First-principles data

[r2SCAN shifted to the HSE06 gap] K₂FeP₂S₆ (P2₁/c): zero-frequency electronic refractive index = 2.01, ε_∞ = 4.05, real refractive index (589 nm) = 2.07, double refraction at long wavelengths = 0.244, birefringence (λ = 589 nm) = 0.274, reciprocal dispersive power = 26
[r2SCAN+rVV10 shifted to the HSE06 gap] C16H8O10Sc2 (I4122): zero-frequency electronic refractive index = 1.48, ε_∞ = 2.20, real refractive index (589 nm) = 1.52, double refraction at long wavelengths = 0.144, birefringence (λ = 589 nm) = 0.164, reciprocal dispersive power = 17